* chromium disulfide (CrS2) in No. 227: r²SCAN g(E_F) 0.81 per eV per atom
* Cu6Au5Ge in No. 71: r²SCAN reflectance at 450 nm 58 %, reflectance at 550 nm 67 %, reflectance at 633 nm 76 %, reflectance at 650 nm 77 %